Calculated properties

## tetragonal SrFe2PbO6 in P4/mmm, tetragonal, at 2 GPa
MACE-MPA-0 (machine-learned potential) results
volume per atom: 12.1 Å³ per atom

## orthorhombic HfTi3O8 in C222, orthorhombic
PBE results
volume per atom: 12.3 Å³ per atom

## BiAlO3 in P4mm
rev-vdW-DF2 results
volume per atom: 11.9 Å³ per atom

## monoclinic B2PAs in Pm, monoclinic
r2SCAN results
volume per atom: 12.7 Å³ per atom